When CdHgSSe (space group R3m, rhombohedral) is calculated with DFT-r2SCAN, the volume is 27.5 A^3/atom.

We ran rVV10 on gold dioxide (AuO2) (space group Fd-3m, cubic) (remark: doubtful) and found that its electronic DOS in a window of about ±0.4 eV centered on the Fermi energy is 0.930 states/eV per atom and its E − E(Cmcm) is 138.1 meV per atom.